Calculations on PbSnMgSe3 (#44) with DFT-r2SCAN yield a crystal density of 6.240 g/cm3, an average nearest-neighbor distance of 2.834 angstrom, a lattice constant a of 4.120 angstrom, a unit-cell parameter b of 5.987 angstrom, a unit cell dimension c of 12.67 angstrom and a ⟨dNN⟩ (Mg site, 6-fold coordination) of 2.840 angstrom.

Calculations on Ag2CuSn (#123) with DFT-r2SCAN yield a crystal density of 9.548 g/cm3, an average nearest-neighbor distance of 2.849 angstrom, a lattice constant a of 4.029 angstrom, a unit cell dimension c of 4.263 angstrom and a ⟨dNN⟩ (Ag site, 12-fold coordination) of 2.905 angstrom.

With DFT-r2SCAN, we obtain for Al5GaP5As (#25) a crystal density of 2.879 g/cm3, an average nearest-neighbor distance of 2.380 angstrom, a lattice constant a of 3.895 angstrom, a unit-cell parameter b of 3.895 angstrom, a unit cell dimension c of 16.52 angstrom and a ⟨dNN⟩ (Al site, 4-fold coordination) of 2.387 angstrom.

With DFT-r2SCAN, we obtain for Li2Sn3GeTe6 (#12) a crystal density of 5.950 g/cm3, an average nearest-neighbor distance of 2.988 angstrom, a lattice constant a of 18.75 angstrom, a unit-cell parameter b of 4.279 angstrom, a unit cell dimension c of 8.647 angstrom and a β (conventional cell) of 103.5 degrees.

With DFT-r2SCAN, we obtain for Y5ScPt3Pd3 (#44) a crystal density of 9.340 g/cm3, an average nearest-neighbor distance of 2.920 angstrom, a lattice constant a of 4.876 angstrom, a unit-cell parameter b of 14.64 angstrom, a unit cell dimension c of 6.943 angstrom and a ⟨dNN⟩ (Pt site, 14-fold coordination) of 3.194 angstrom.

Calculations on C3GeSi10 (#160) with DFT-r2SCAN yield a crystal density of 2.888 g/cm3, an average nearest-neighbor distance of 2.083 angstrom, a lattice constant a of 3.515 angstrom, a unit cell dimension c of 62.80 angstrom and a ⟨dNN⟩ (C site, 4-fold coordination) of 2.015 angstrom.

With DFT-r2SCAN, we obtain for Mg4SSe3 (Amm2) a crystal density of 3.011 g/cm3, an average nearest-neighbor distance of 2.512 angstrom, a lattice constant a of 4.148 angstrom, a unit-cell parameter b of 8.300 angstrom, a unit cell dimension c of 11.73 angstrom and a ⟨dNN⟩ (Mg site, 4-fold coordination) of 2.541 angstrom.

Calculations on Mg3NbAu4 (P4/mmm) with DFT-r2SCAN yield a crystal density of 11.38 g/cm3, an average nearest-neighbor distance of 2.831 angstrom, a lattice constant a of 3.109 angstrom, a unit cell dimension c of 14.40 angstrom and a ⟨dNN⟩ (Nb site, 14-fold coordination) of 3.063 angstrom.

Calculations on KZnCoH6 (#149) with DFT-PBEsol yield a crystal density of 2.987 g/cm3, an average nearest-neighbor distance of 1.671 angstrom, a lattice constant a of 4.404 angstrom, a unit cell dimension c of 5.608 angstrom and a ⟨dNN⟩ (K site, 6-fold coordination) of 2.484 angstrom.

Calculations on CoIr5Si3 (#119) with DFT-PBEsol yield a crystal density of 14.35 g/cm3, an average nearest-neighbor distance of 2.388 angstrom, a lattice constant a of 3.923 angstrom, a unit cell dimension c of 16.61 angstrom and a mean distance between the Ir site and its first-shell neighbors of 2.609 angstrom.

Calculations on ZrSiSe4 (#88) with DFT-HSE06 yield a crystal density of 5.500 g/cm3, an average nearest-neighbor distance of 2.379 angstrom, a lattice constant a of 6.158 angstrom, a unit cell dimension c of 13.86 angstrom and a mean distance between the Se site and its first-shell neighbors of 2.310 angstrom.

With DFT-r2SCAN, we obtain for Ca8Pd5AuZn2 (#42) (Fmm2 order with 50% unlike pairs) a crystal density of 5.037 g/cm3, an average nearest-neighbor distance of 2.834 angstrom, a lattice constant a of 8.124 angstrom, a unit-cell parameter b of 8.789 angstrom and a unit cell dimension c of 21.80 angstrom.

Calculations on ReNbS4 (R3m) with rev-vdW-DF2 yield a crystal density of 6.274 g/cm3, an average nearest-neighbor distance of 2.435 angstrom, a lattice constant a of 3.284 angstrom, a unit cell dimension c of 34.63 angstrom and a ⟨dNN⟩ (Nb site, 6-fold coordination) of 2.466 angstrom.

With r2SCAN+rVV10, we obtain for Zr2Re2STe7 (#156) a crystal density of 7.476 g/cm3, an average nearest-neighbor distance of 2.745 angstrom, a lattice constant a of 3.739 angstrom, a unit cell dimension c of 27.15 angstrom and a mean distance between the Zr site and its first-shell neighbors of 2.778 angstrom.

Calculations on Ti5Co4Ag (#123) with DFT-PBEsol yield a crystal density of 7.205 g/cm3, an average nearest-neighbor distance of 2.564 angstrom, a lattice constant a of 2.895 angstrom, a unit cell dimension c of 16.03 angstrom and a ⟨dNN⟩ (Ag site, 14-fold coordination) of 2.983 angstrom.

Calculations on Ti3NiPd2Ge2Si (#38) with DFT-r2SCAN yield a crystal density of 7.414 g/cm3, an average nearest-neighbor distance of 2.476 angstrom, a lattice constant a of 3.684 angstrom, a unit-cell parameter b of 11.26 angstrom, a unit cell dimension c of 6.357 angstrom and a ⟨dNN⟩ (Ni site, 4-fold coordination) of 2.364 angstrom.